compound	system	functional	remark	energy relative to the polar Pca21 film [meV per formula unit]
polar orthorhombic (Pca21) HfO2	clamped to the polar phase's (001) plane at -2% biaxial strain, in its own lowest orientation	RPA@r2SCAN on r2SCAN+rVV10 geometries	not checked against measurements	-24.8
Ti-substituted HfO2 (monoclinic, P21/c) with a Ti cation fraction of 6.25%	in-plane lattice fixed to the polar phase's (111) plane at +1% biaxial strain, most stable orientation of this phase, one Hf30Ti2O64 special quasirandom structure	PBEsol	not checked against measurements; the monoclinic phase is strongly distorted	31.0
Ti-doped t-ZrO2 (P42/nmc, 6.25% Ti on cation sites)	in-plane lattice fixed to the polar phase's (111) plane at +2% biaxial strain, most stable orientation of this phase, one Zr30Ti2O64 special quasirandom structure	PBEsol	the same calculation in r2SCAN+rVV10 missed its lab check	5.0